Simulation summary

hafnon (HfSiO4), substitutional nickel on the hafnium site, charge -2, spin 1, about C2v symmetry, nucleus: Si with 4 O at 1.61 to 1.64 Å, 3.71 Å from the atom with the most spin, mean of 2 alike | PBEsol on HSE06 geometries | atomic spin population (Voronoi partitioning) 0.002 electrons
AlN, substitutional oxygen on the nitrogen site paired with substitutional titanium on the aluminum site, charge -1, spin 3/2, about C1 symmetry, nucleus: Ti with 3 N at 2.06 to 2.21 Å and 1 O at 2.16 Å, part of the defect and with the most spin | PBEsol on HSE06 geometries | atomic spin population (Voronoi partitioning) 1.760 electrons
4H-SiC (P63mc), substitutional boron on the silicon site paired with substitutional fluorine on the carbon site, 4H polytype, charge +1, spin 1/2, on the hexagonal site of Si and the quasi-cubic site of C, about C1 symmetry, nucleus: Si with 4 C at 1.88 to 1.89 Å, 2.9 Å from the atom with the most spin | r²SCAN on HSE06 geometries (remark: this charge is never the stable one) | atomic spin population (Voronoi partitioning) 0.029 electrons
alpha-Al2O3 (R-3c), substitutional carbon on the oxygen site paired with substitutional magnesium on the aluminum site, charge 0, spin 1/2, about C1 symmetry, nucleus: Al with 5 O at 1.79 to 2.06 Å and 1 C at 2.00 Å, 2.0 Å from the atom with the most spin | r²SCAN on HSE06 geometries | atomic spin population (Voronoi partitioning) 0.024 electrons
beta-Si3N4 (P63/m), Tc on Si's site, charge 0, spin 1/2, about Cs symmetry, nucleus: Si with 4 N at 1.71 to 1.75 Å, 3.27 Å from the atom with the most spin, mean of 2 alike | r²SCAN on HSE06 geometries | atomic spin population (Voronoi partitioning) 0.007 electrons
polar orthorhombic HfO2 (Pca21), substitutional magnesium on the hafnium site paired with substitutional titanium on the hafnium site, charge -1, spin 1/2, about C1 symmetry, nucleus: Hf with 7 O at 2.02 to 2.25 Å, 2.25 Å from the atom with the most spin | DD-PBE0 on HSE06 geometries (remark: this charge is never the stable one; the electron may be partly the host's own) | atomic spin population (Voronoi partitioning) -0.009 electrons
β-Ga2O3, substitutional gold on the gallium site, charge +1, spin 1/2, on the Ga site with 6 O at a mean 2.00 Å, about C1 symmetry, nucleus: Au with 6 O at 1.99 to 2.25 Å, part of the defect and with the most spin | HSE06 | atomic spin population (Voronoi partitioning) 0.392 electrons | integrated s spin density inside the atomic PAW sphere -0.003 electrons | atomic p spin population ρ_p (PAW sphere) -0.011 electrons | atomic d spin population ρ_d (PAW sphere) 0.395 electrons
wurtzite GaN (P63mc), Zn on Ga's site next to interstitial F, charge -1, spin 1/2, about Cs symmetry, nucleus: F with 1 Zn at 1.96 Å, 1 N at 2.19 Å and 2 Ga at 2.20 Å, part of the defect, 2.19 Å from the atom with the most spin | r²SCAN on HSE06 geometries | atomic spin population (Voronoi partitioning) 0.073 electrons
m-ZrO2, substitutional fluorine on the oxygen site paired with substitutional nitrogen on the oxygen site, charge -1, spin 1/2, on the O site with 4 Zr at a mean 2.21 Å and the O site with 3 Zr at a mean 2.09 Å, about C1 symmetry, nucleus: Zr with 7 O at 2.06 to 2.30 Å, 5.7 Å from the atom with the most spin | r²SCAN on HSE06 geometries | atomic spin population (Voronoi partitioning) 0.013 electrons
ordered Hf0.5Zr0.5O2 (Pc), substitutional silver on the hafnium site, polar orthorhombic phase, Hf and Zr in alternate (001) planes, charge +1, spin 1, about C1 symmetry, nucleus: Hf with 7 O at 2.03 to 2.24 Å, 2.24 Å from the atom with the most spin | r²SCAN on HSE06 geometries (remark: a lower, rearranged state exists) | atomic spin population (Voronoi partitioning) -0.007 electrons
zinc-blende InP (F-43m), In on P's site, charge +2, spin 1, about C3v symmetry, nucleus: P with 4 In at 2.55 to 2.56 Å, 8.15 Å from the atom with the most spin, mean of 3 alike | PBEsol on HSE06 geometries (remark: the ground state is unsure) | atomic spin population (Voronoi partitioning) 0.014 electrons
rutile TiO2 (P42/mnm), Os on Ti's site, charge +2, spin 1, about C2h symmetry, nucleus: Os with 6 O at 1.87 to 1.95 Å, part of the defect and with the most spin | r²SCAN on HSE06 geometries | atomic spin population (Voronoi partitioning) 1.244 electrons
quartz (SiO2) (P3221), substitutional gallium on the silicon site paired with lithium in an interstitial position, charge +1, spin 1/2, about C1 symmetry, nucleus: Si with 4 O at 1.59 to 1.70 Å, 1.7 Å from the atom with the most spin | r²SCAN on HSE06 geometries (remark: HSE06, which gave the structure, may spread the hole too far) | atomic spin population (Voronoi partitioning) -0.016 electrons
rutile GeO2 (P42/mnm), substitutional technetium on the germanium site, charge +2, spin 1/2, about D2h symmetry, nucleus: Ge with 6 O at 1.85 to 1.99 Å, 3.5 Å from the atom with the most spin, mean of 4 alike | PBEsol on HSE06 geometries | atomic spin population (Voronoi partitioning) 0.004 electrons
GaP, substitutional gold on the gallium site, charge +1, spin 3/2, about Td symmetry, nucleus: Ga with 4 P at 2.36 Å, 7.7 Å from the atom with the most spin, mean of 12 alike | r²SCAN on HSE06 geometries (remark: the ground state is unsure) | atomic spin population (Voronoi partitioning) 0.005 electrons
hexagonal La2O3 (P-3m1), substitutional hafnium on the lanthanum site paired with a lanthanum vacancy defect, charge +1, spin 1/2, about C1 symmetry, nucleus: La with 8 O at 2.29 to 2.95 Å, 2.79 Å from the atom with the most spin | HSE06 (remark: a lower, rearranged state exists) | atomic spin population (Voronoi partitioning) 0.000 electrons | atomic d spin population ρ_d (PAW sphere) -0.001 electrons
tetragonal SrTiO3 (I4/mcm), vanadium (V, which isn't a vacancy) on Ti's site, charge 0, spin 1/2, about C1 symmetry, nucleus: Ti with 6 O at 1.87 to 2.05 Å, 3.87 Å from the atom with the most spin, mean of 2 alike | HSE06 (remark: some of the distortion may be the host's own) | atomic spin population (Voronoi partitioning) 0.006 electrons | atomic d spin population ρ_d (PAW sphere) 0.006 electrons
zinc-blende SiGe (F-43m), interstitial Co, an ordered alloy, charge 0, spin 3/2, about Td symmetry, nucleus: Ge with 4 Si at 2.40 to 2.41 Å, 4.86 Å from the atom with the most spin, mean of 4 alike | r²SCAN on HSE06 geometries | atomic spin population (Voronoi partitioning) 0.017 electrons
GaAs, substitutional silicon on the arsenic site paired with an arsenic vacancy defect, charge -1, spin 1/2, about C1 symmetry, nucleus: Si with 4 Ga at 2.35 to 2.41 Å, part of the defect, 4.6 Å from the atom with the most spin | DD-PBE0 on HSE06 geometries (remark: this charge is never the stable one) | atomic spin population (Voronoi partitioning) 0.002 electrons
rutile SnO2, substitutional calcium on the tin site, charge -1, spin 1/2, about Cs symmetry, nucleus: Sn with 6 O at 2.05 to 2.07 Å, 4.72 Å from the atom with the most spin, mean of 2 alike | PBEsol on HSE06 geometries | atomic spin population (Voronoi partitioning) -0.001 electrons
ZrSiO4 (I41/amd), substitutional phosphorus on the silicon site paired with a zirconium vacancy defect, charge 0, spin 1/2, about C1 symmetry, nucleus: Si with 4 O at 1.60 to 1.70 Å, 1.7 Å from the atom with the most spin | HSE06 (remark: this charge is never the stable one) | atomic spin population (Voronoi partitioning) -0.004 electrons | integrated s spin density inside the atomic PAW sphere -0.004 electrons | atomic p spin population ρ_p (PAW sphere) -0.009 electrons | atomic d spin population ρ_d (PAW sphere) 0.003 electrons
Si2N2O (Cmc21), substitutional boron on the silicon site paired with substitutional fluorine on the oxygen site, charge -1, spin 1/2, about C1 symmetry, nucleus: Si with 1 O at 1.63 Å and 3 N at 1.69 to 1.75 Å, 3.26 Å from the atom with the most spin | DD-PBE0 on HSE06 geometries (remark: this charge is never the stable one) | atomic spin population (Voronoi partitioning) 0.022 electrons
InGaZnO4 (P2/m), Li on Zn's site next to interstitial F, Ga and Zn ordered in rows, charge +1, spin 3/2, about C1 symmetry, nucleus: F with 1 Li at 1.87 Å, 1 Ga at 1.92 Å and 1 Zn at 1.99 Å, part of the defect, 2.32 Å from the atom with the most spin | PBEsol on HSE06 geometries | atomic spin population (Voronoi partitioning) 0.061 electrons
cubic Y2O3 (Ia-3), Bi on Y's site, charge +1, spin 1/2, on the Y site with 6 O at a mean 2.28 Å, about S6 symmetry, nucleus: Y with 6 O at 2.24 to 2.33 Å, 4.03 Å from the atom with the most spin, mean of 6 alike | DD-PBE0 on HSE06 geometries (remark: this charge is never the stable one) | atomic spin population (Voronoi partitioning) 0.002 electrons